Relaxed structures from a DFT study of Nb on Zr's site in ZrO2 (P21/c)

They can include metastable forms and reference structures, such as a clean host or a free molecule. Learned potentials proposed many of the starting structures, and made any amorphous part.

A periodic cell (NbO96Zr47, charge -1, net moment 2 μB), relaxed in HSE06:
144
Lattice="-4.2917 -10.4497 -5.2508 4.2917 -10.4497 5.2508 -11.1685 5.2249 5.2802" pbc="T T T"
Nb -3.431 -10.232 -3.693
O -5.036 -9.09 -2.684
O -4.514 -11.823 -2.491
O -4.482 -6.559 -2.498
O -2.614 -14.776 -1.837
O -7.794 -9.567 -1.807
O -2.623 -9.531 -1.843
O -2.617 -4.317 -1.834
Zr -6.052 -10.665 -1.523
Zr -6.06 -5.451 -1.52
Zr -3.818 -13.289 -1.103
Zr -8.972 -8.065 -1.08
Zr -3.821 -8.067 -1.105
O -2.11 -17.386 -0.781
O -7.262 -12.169 -0.773
O -2.115 -12.157 -0.782
O -12.4 -6.955 -0.781
O -7.258 -6.943 -0.777
O -2.106 -6.932 -0.786
O -0.268 -19.617 -0.116
O -5.379 -14.406 -0.119
O -0.228 -14.404 -0.126
O -10.528 -9.192 -0.106
O -5.384 -9.182 -0.09
O -0.227 -9.179 -0.129
O -10.525 -3.959 -0.112
O -5.379 -3.953 -0.116
O -0.23 -3.967 -0.126
O -4.927 -11.718 0.135
O -10.079 -6.495 0.147
O -4.93 -6.49 0.133
O -3.047 -13.964 0.796
O -8.206 -8.729 0.817
O -3.046 -8.74 0.793
O -13.342 -3.473 0.798
O -8.2 -3.512 0.804
O -3.041 -3.51 0.796
Zr -1.316 -18.09 1.116
Zr -6.493 -12.837 1.111
Zr -1.34 -12.837 1.102
Zr -11.663 -7.601 1.13
Zr -6.491 -7.615 1.114
Zr -1.339 -7.619 1.101
Zr -11.674 -2.402 1.115
Zr -6.494 -2.39 1.115
Zr -1.319 -2.362 1.1
Zr -4.237 -15.456 1.536
Zr 0.908 -15.45 1.525
Zr -9.404 -10.227 1.55
Zr -4.249 -10.226 1.536
Zr 0.909 -10.229 1.526
Zr -9.402 -5.002 1.544
Zr -4.238 -4.996 1.53
Zr 0.908 -5.004 1.522
Zr -4.246 0.223 1.542
O -2.531 -16.577 1.847
O -7.685 -11.34 1.848
O -2.539 -11.35 1.845
O -2.537 -6.128 1.843
O -12.84 -6.138 1.864
O -7.688 -6.119 1.852
O -7.693 -0.903 1.851
O -2.555 -0.903 1.854
O -5.804 -14.331 2.511
O -0.659 -14.329 2.505
O -10.965 -9.103 2.527
O -5.81 -9.104 2.523
O -0.658 -9.112 2.502
O -10.958 -3.881 2.524
O -5.807 -3.883 2.513
O -0.656 -3.894 2.499
O -5.819 1.343 2.514
O -5.357 -17.02 2.766
O -10.512 -11.796 2.779
O -5.358 -11.791 2.762
O -0.208 -11.792 2.756
O -10.504 -6.562 2.779
O -5.358 -6.569 2.762
O -0.207 -6.575 2.757
O -10.512 -1.34 2.782
O -5.368 -1.346 2.769
O -8.619 -14.78 3.422
O -3.477 -14.778 3.429
O -3.479 -9.55 3.426
O 1.673 -9.551 3.418
O -8.634 -9.548 3.439
O -8.626 -4.32 3.433
O -3.479 -4.33 3.427
O -8.635 0.888 3.434
Zr -6.923 -15.902 3.745
Zr -6.923 -10.671 3.746
Zr -1.77 -10.672 3.735
Zr -12.095 -5.444 3.731
Zr -6.921 -5.446 3.74
Zr -1.766 -5.448 3.732
Zr -6.93 -0.222 3.748
Zr -12.074 -10.683 3.759
Zr -12.078 -0.223 3.756
Zr -9.819 -13.311 4.206
Zr -4.68 -13.283 4.165
Zr 0.48 -13.283 4.161
Zr -9.835 -8.056 4.174
Zr -4.677 -8.059 4.167
Zr 0.485 -8.063 4.16
Zr -9.832 -2.836 4.175
Zr -4.672 -2.832 4.167
Zr -9.84 2.4 4.176
O -8.116 -12.156 4.467
O -2.967 -12.164 4.472
O 2.164 -12.14 4.475
O -8.121 -6.933 4.482
O -2.967 -6.941 4.471
O -8.12 -1.716 4.49
O -6.245 -9.177 5.148
O -1.092 -9.18 5.132
O -6.24 -3.957 5.147
O -10.939 3.911 5.349
O -10.942 -11.715 5.409
O -5.785 -11.716 5.389
O -0.643 -11.717 5.389
O -10.947 -6.494 5.404
O -5.786 -6.495 5.386
O -0.638 -6.493 5.387
O -10.939 -1.277 5.409
O -5.789 -1.277 5.402
O -9.067 -8.726 6.066
O -3.912 -8.738 6.056
O 1.231 -8.731 6.057
O -9.06 -3.518 6.066
O -3.908 -3.512 6.056
O -9.064 1.701 6.06
Zr -7.355 -7.611 6.373
Zr -2.2 -7.618 6.364
Zr -7.35 -2.393 6.384
Zr -5.114 -10.232 6.799
Zr -5.105 -5.004 6.795
O -8.542 -11.322 7.109
O -8.553 -6.128 7.121
O -3.393 -6.125 7.097
O -8.553 -0.909 7.119
O -6.673 -9.099 7.776
O -6.669 -3.891 7.782
O -6.212 -6.564 8.004
Zr -7.771 -5.447 9.018

A periodic cell (NbO96Zr47, charge +1), relaxed in HSE06:
144
Lattice="-4.2917 -10.4497 -5.2508 4.2917 -10.4497 5.2508 -11.1685 5.2249 5.2802" pbc="T T T"
Zr -3.393 -10.215 -3.745
O -4.993 -9.018 -2.827
O -4.508 -11.767 -2.497
O -4.531 -6.579 -2.518
O -2.619 -14.786 -1.828
O -2.661 -9.557 -1.845
O -7.773 -9.547 -1.828
O -2.625 -4.332 -1.831
Zr -6.078 -10.68 -1.511
Zr -6.047 -5.439 -1.492
Zr -3.817 -13.279 -1.097
Zr -8.97 -8.055 -1.081
Zr -3.811 -8.051 -1.094
O -7.261 -12.154 -0.774
O -2.111 -12.167 -0.786
O -12.414 -6.936 -0.765
O -7.255 -6.93 -0.784
O -2.112 -6.936 -0.785
O -2.069 -17.419 -0.728
O -0.254 -19.601 -0.123
O -5.379 -14.409 -0.11
O -0.209 -14.426 -0.123
O -10.532 -9.178 -0.102
O -5.372 -9.184 -0.142
O -0.233 -9.181 -0.131
O -10.529 -3.954 -0.114
O -5.377 -3.962 -0.113
O -0.228 -3.949 -0.126
O -4.927 -11.728 0.138
O -10.082 -6.496 0.144
O -4.921 -6.492 0.131
O 0.154 -16.992 0.195
O -3.035 -13.993 0.784
O -8.195 -8.74 0.799
O -3.048 -8.737 0.792
O -13.352 -3.521 0.802
O -8.191 -3.527 0.787
O -3.047 -3.504 0.801
Nb -1.361 -18.032 1.118
Zr -6.498 -12.834 1.12
Zr -1.34 -12.843 1.106
Zr -11.652 -7.612 1.126
Zr -6.492 -7.614 1.113
Zr -1.339 -7.618 1.104
Zr -11.645 -2.389 1.121
Zr -6.495 -2.388 1.117
Zr -1.337 -2.387 1.1
Zr -4.271 -15.443 1.519
Zr 0.918 -15.444 1.537
Zr -9.399 -10.222 1.549
Zr -4.24 -10.231 1.532
Zr 0.906 -10.232 1.521
Zr -9.399 -5.002 1.544
Zr -4.239 -4.999 1.543
Zr 0.907 -5.001 1.524
Zr -4.242 0.215 1.552
O -2.496 -16.658 1.798
O -2.536 -11.361 1.848
O -2.527 -6.12 1.846
O -2.538 -0.889 1.839
O -7.695 -11.352 1.86
O -12.856 -6.119 1.859
O -7.691 -6.131 1.855
O -7.692 -0.909 1.861
O -5.8 -14.335 2.507
O -0.661 -14.34 2.507
O -10.97 -9.109 2.529
O -5.799 -9.108 2.506
O -0.657 -9.108 2.507
O -10.97 -3.884 2.521
O -5.805 -3.873 2.518
O -0.648 -3.872 2.508
O -5.806 1.348 2.516
O -5.348 -17.011 2.762
O -10.518 -11.785 2.805
O -5.36 -11.796 2.767
O -0.205 -11.796 2.757
O -10.524 -6.566 2.776
O -5.355 -6.565 2.762
O -0.195 -6.573 2.764
O -10.515 -1.343 2.773
O -5.346 -1.325 2.765
O -8.629 -14.77 3.431
O -3.462 -14.798 3.391
O -3.465 -9.551 3.423
O -8.627 -9.538 3.43
O 1.67 -9.546 3.423
O -8.629 -4.318 3.426
O -3.474 -4.324 3.43
O -8.63 0.904 3.43
Zr -6.924 -15.901 3.748
Zr -6.923 -10.672 3.746
Zr -1.763 -10.674 3.735
Zr -12.089 -5.446 3.747
Zr -6.923 -5.448 3.743
Zr -1.77 -5.449 3.735
Zr -12.079 -10.66 3.755
Zr -12.072 -0.223 3.756
Zr -6.927 -0.22 3.751
Zr 0.484 -8.055 4.148
Zr -9.829 -13.296 4.173
Zr -4.666 -13.291 4.16
Zr 0.48 -13.28 4.161
Zr -9.826 -8.055 4.176
Zr -4.67 -8.062 4.162
Zr -9.83 -2.837 4.173
Zr -4.682 -2.836 4.169
Zr -9.83 2.39 4.17
O -2.962 -12.168 4.471
O 2.185 -12.161 4.465
O -8.143 -12.142 4.498
O -8.124 -6.93 4.49
O -2.952 -6.945 4.475
O -8.127 -1.705 4.496
O -6.233 -9.18 5.142
O -6.242 -3.956 5.146
O -1.018 -9.178 5.152
O -5.789 -11.726 5.392
O -0.638 -11.72 5.392
O -10.952 -6.499 5.405
O -5.783 -6.497 5.392
O -0.617 -6.497 5.389
O -10.948 -1.267 5.406
O -5.794 -1.272 5.406
O -10.945 3.969 5.398
O -3.894 -8.748 6.049
O -9.059 -8.736 6.069
O 1.347 -8.696 6.082
O -9.066 -3.517 6.063
O -3.908 -3.513 6.052
O -9.063 1.708 6.066
Zr -7.35 -7.611 6.375
Zr -2.2 -7.614 6.37
Zr -7.36 -2.392 6.38
Zr -5.105 -10.229 6.793
Zr -5.107 -5.004 6.791
O -8.563 -11.359 7.124
O -8.554 -6.123 7.119
O -3.393 -6.125 7.105
O -8.566 -0.918 7.141
O -6.672 -9.11 7.774
O -6.67 -3.883 7.776
O -6.22 -6.567 8.022
Zr -7.788 -5.442 9.002

A periodic cell (NbO96Zr47, charge +1), relaxed in HSE06:
144
Lattice="-4.2917 -10.4497 -5.2508 4.2917 -10.4497 5.2508 -11.1685 5.2249 5.2802" pbc="T T T"
Nb -3.361 -10.195 -3.739
O -4.876 -9.155 -2.816
O -4.469 -11.764 -2.497
O -4.512 -6.589 -2.496
O -2.653 -9.582 -1.893
O -2.616 -14.775 -1.834
O -7.747 -9.53 -1.839
O -2.611 -4.33 -1.835
Zr -6.063 -10.686 -1.512
Zr -6.062 -5.444 -1.515
Zr -3.811 -13.28 -1.092
Zr -8.964 -8.056 -1.089
Zr -3.812 -8.049 -1.094
O -2.096 -17.395 -0.79
O -7.262 -12.156 -0.768
O -2.101 -12.158 -0.792
O -12.41 -6.936 -0.763
O -7.263 -6.927 -0.771
O -2.105 -6.949 -0.791
O -0.191 -19.642 -0.103
O -5.379 -14.406 -0.112
O -0.226 -14.409 -0.126
O -10.545 -9.163 -0.101
O -5.373 -9.175 -0.145
O -0.237 -9.186 -0.134
O -5.368 -3.954 -0.116
O -10.542 -3.949 -0.101
O -0.215 -3.93 -0.124
O -4.93 -11.722 0.138
O -10.084 -6.49 0.145
O -4.923 -6.498 0.134
O -3.044 -13.961 0.792
O -3.035 -8.757 0.77
O -8.196 -8.748 0.796
O -8.202 -3.516 0.804
O -3.036 -3.507 0.8
O -13.395 -3.596 0.862
Zr -1.347 -18.057 1.093
Zr -6.494 -12.844 1.12
Zr -1.336 -12.844 1.109
Zr -11.649 -7.623 1.108
Zr -6.494 -7.614 1.113
Zr -1.34 -7.614 1.107
Zr -11.619 -2.381 1.14
Zr -6.49 -2.388 1.116
Zr -1.33 -2.379 1.124
Zr -4.246 -15.451 1.532
Zr 0.91 -15.456 1.524
Zr -9.397 -10.225 1.544
Zr -4.242 -10.231 1.533
Zr 0.908 -10.232 1.526
Zr -9.398 -5.001 1.54
Zr -4.243 -4.998 1.536
Zr 0.905 -5 1.53
Zr -4.243 0.224 1.536
O -2.537 -16.574 1.841
O -2.534 -11.355 1.848
O -12.947 -6.084 1.829
O -2.539 -6.131 1.845
O -7.702 -11.366 1.872
O -7.705 -6.138 1.861
O -7.69 -0.9 1.859
O -2.538 -0.909 1.857
O -5.811 -14.335 2.518
O -0.647 -14.337 2.506
O -10.962 -9.108 2.521
O -5.811 -9.115 2.504
O -0.651 -9.105 2.504
O -10.982 -3.885 2.521
O -5.814 -3.884 2.515
O -0.654 -3.869 2.512
O -5.804 1.34 2.519
O -5.359 -17.016 2.763
O -10.514 -11.799 2.773
O -5.363 -11.794 2.771
O -0.197 -11.794 2.76
O -10.582 -6.566 2.758
O -5.366 -6.568 2.766
O -0.204 -6.562 2.754
O -10.512 -1.348 2.769
O -5.357 -1.342 2.766
O -8.637 -14.768 3.444
O -3.475 -14.77 3.422
O -8.636 -9.555 3.438
O -3.473 -9.543 3.416
O 1.682 -9.55 3.415
O -8.647 -4.333 3.434
O -3.477 -4.321 3.423
O -8.631 0.906 3.435
Zr -6.922 -15.892 3.742
Zr -6.933 -10.68 3.747
Zr -1.768 -10.674 3.736
Zr -6.929 -5.451 3.747
Zr -1.772 -5.447 3.739
Zr -6.919 -0.224 3.744
Zr -12.08 -10.667 3.75
Zr -12.084 -5.443 3.763
Zr -12.073 -0.218 3.756
Zr -9.844 -13.276 4.152
Zr -4.672 -13.287 4.164
Zr 0.49 -13.284 4.163
Zr -9.837 -8.062 4.175
Zr -4.676 -8.062 4.161
Zr 0.473 -8.06 4.153
Zr -9.83 -2.837 4.176
Zr -4.679 -2.839 4.166
Zr -9.813 2.382 4.17
O -8.136 -12.185 4.518
O -2.97 -12.157 4.481
O 2.23 -12.17 4.475
O -8.135 -6.938 4.487
O -2.971 -6.932 4.48
O -8.126 -1.712 4.482
O -6.239 -9.184 5.138
O -1.084 -9.18 5.137
O -6.246 -3.954 5.146
O -10.937 -11.728 5.404
O -5.799 -11.723 5.404
O -0.628 -11.721 5.386
O -10.942 -6.496 5.403
O -5.8 -6.496 5.404
O -0.633 -6.498 5.384
O -10.951 -1.261 5.402
O -5.795 -1.261 5.392
O -10.899 4.044 5.488
O 1.257 -8.747 6.036
O -9.063 -8.749 6.061
O -3.907 -8.739 6.052
O -9.072 -3.509 6.064
O -3.913 -3.517 6.056
O -9.062 1.723 6.072
Zr -7.359 -7.619 6.377
Zr -2.2 -7.613 6.365
Zr -7.361 -2.388 6.368
Zr -5.101 -10.223 6.789
Zr -5.108 -5.003 6.798
O -8.565 -11.382 7.126
O -8.551 -6.126 7.118
O -3.405 -6.127 7.112
O -8.552 -0.892 7.11
O -6.672 -9.117 7.771
O -6.678 -3.88 7.78
O -6.228 -6.572 8.052
Zr -7.788 -5.439 9.004

A periodic cell (NbO96Zr47, net moment 1 μB), relaxed in HSE06:
144
Lattice="-4.2917 -10.4497 -5.2508 4.2917 -10.4497 5.2508 -11.1685 5.2249 5.2802" pbc="T T T"
Nb -3.376 -10.203 -3.707
O -4.929 -9.117 -2.748
O -4.486 -11.781 -2.493
O -4.501 -6.571 -2.496
O -2.641 -9.565 -1.867
O -2.613 -14.771 -1.838
O -7.765 -9.542 -1.827
O -2.613 -4.323 -1.835
Zr -6.055 -10.672 -1.521
Zr -6.062 -5.445 -1.516
Zr -3.813 -13.283 -1.097
Zr -8.968 -8.06 -1.084
Zr -3.818 -8.053 -1.097
O -2.103 -17.39 -0.784
O -7.26 -12.158 -0.773
O -2.108 -12.157 -0.778
O -12.404 -6.945 -0.772
O -7.26 -6.933 -0.773
O -2.102 -6.944 -0.792
O -0.22 -19.635 -0.107
O -5.378 -14.404 -0.117
O -0.227 -14.405 -0.125
O -10.532 -9.181 -0.106
O -5.38 -9.175 -0.118
O -0.233 -9.186 -0.133
O -10.538 -3.954 -0.106
O -5.371 -3.952 -0.116
O -0.224 -3.951 -0.126
O -4.928 -11.719 0.136
O -10.083 -6.493 0.147
O -4.924 -6.492 0.133
O -3.045 -13.964 0.794
O -8.2 -8.738 0.806
O -3.04 -8.748 0.781
O -13.392 -3.526 0.824
O -8.201 -3.516 0.802
O -3.033 -3.504 0.798
Zr -1.337 -18.07 1.104
Zr -6.493 -12.839 1.114
Zr -1.338 -12.84 1.109
Zr -11.661 -7.613 1.121
Zr -6.492 -7.613 1.114
Zr -1.338 -7.618 1.103
Zr -11.652 -2.392 1.129
Zr -6.492 -2.389 1.115
Zr -1.311 -2.359 1.11
Zr -4.243 -15.452 1.534
Zr 0.906 -15.451 1.524
Zr -9.401 -10.225 1.544
Zr -4.245 -10.227 1.534
Zr 0.912 -10.232 1.527
Zr -9.401 -5.002 1.541
Zr -4.235 -4.993 1.532
Zr 0.907 -5.002 1.524
Zr -4.244 0.224 1.539
O -2.536 -16.576 1.845
O -2.537 -11.353 1.849
O -2.535 -6.127 1.841
O -7.694 -11.353 1.86
O -12.904 -6.157 1.863
O -7.696 -6.128 1.857
O -7.693 -0.904 1.854
O -2.542 -0.902 1.854
O -5.808 -14.332 2.514
O -0.653 -14.332 2.507
O -10.963 -9.106 2.524
O -5.81 -9.109 2.514
O -0.652 -9.108 2.503
O -10.975 -3.888 2.519
O -5.809 -3.881 2.514
O -0.65 -3.873 2.505
O -5.81 1.343 2.515
O -5.358 -17.017 2.765
O -10.515 -11.794 2.775
O -5.361 -11.792 2.767
O -0.202 -11.793 2.76
O -10.538 -6.564 2.77
O -5.361 -6.567 2.763
O -0.205 -6.567 2.756
O -10.517 -1.348 2.772
O -5.361 -1.341 2.767
O -8.63 -14.775 3.433
O -3.477 -14.772 3.425
O -8.634 -9.552 3.438
O -3.474 -9.545 3.419
O 1.682 -9.55 3.417
O -8.637 -4.326 3.431
O -3.476 -4.324 3.424
O -8.631 0.898 3.427
Zr -6.923 -15.898 3.743
Zr -6.929 -10.676 3.747
Zr -1.769 -10.673 3.736
Zr -12.087 -5.453 3.747
Zr -6.924 -5.448 3.742
Zr -1.768 -5.447 3.734
Zr -6.927 -0.222 3.745
Zr -12.077 -10.673 3.754
Zr -12.075 -0.221 3.756
Zr -9.837 -13.291 4.172
Zr -4.678 -13.285 4.165
Zr 0.49 -13.282 4.165
Zr -9.834 -8.06 4.175
Zr -4.676 -8.06 4.163
Zr 0.48 -8.062 4.154
Zr -9.833 -2.839 4.174
Zr -4.675 -2.833 4.166
Zr -9.829 2.393 4.176
O -8.127 -12.174 4.493
O -2.97 -12.159 4.477
O 2.203 -12.152 4.476
O -8.127 -6.935 4.485
O -2.968 -6.935 4.474
O -8.126 -1.713 4.486
O -6.241 -9.182 5.142
O -1.086 -9.179 5.134
O -6.242 -3.956 5.145
O -10.944 -11.719 5.405
O -5.797 -11.724 5.399
O -0.635 -11.718 5.388
O -10.943 -6.497 5.405
O -5.792 -6.496 5.393
O -0.635 -6.494 5.385
O -10.945 -1.271 5.404
O -5.793 -1.271 5.397
O -10.891 3.958 5.411
O 1.245 -8.738 6.046
O -9.063 -8.74 6.063
O -3.908 -8.739 6.051
O -9.066 -3.516 6.062
O -3.909 -3.513 6.054
O -9.053 1.689 6.052
Zr -7.356 -7.614 6.375
Zr -2.2 -7.615 6.363
Zr -7.358 -2.39 6.374
Zr -5.106 -10.226 6.794
Zr -5.106 -5.003 6.794
O -8.558 -11.357 7.116
O -8.551 -6.129 7.121
O -3.399 -6.126 7.102
O -8.556 -0.907 7.119
O -6.674 -9.109 7.773
O -6.674 -3.883 7.78
O -6.22 -6.568 8.023
Zr -7.772 -5.444 9.015
